Calculated properties

- CaAu2Br8 (I422): HSE06 computed smallest direct gap 1.51 eV, computed band gap with SOC 1.37 eV, computed lowest direct bandgap including spin-orbit interaction 1.51 eV
- CsTlGeO2Se (P-1): r²SCAN+rVV10 computed smallest direct gap 2.46 eV, computed band gap with SOC 2.23 eV
- Na3ReF8 (I4/mmm): HSE06 computed smallest direct gap 3.92 eV
- KCuUTe3 (Cmcm): r²SCAN+rVV10 computed smallest direct gap 0.56 eV, computed band gap with SOC 0.43 eV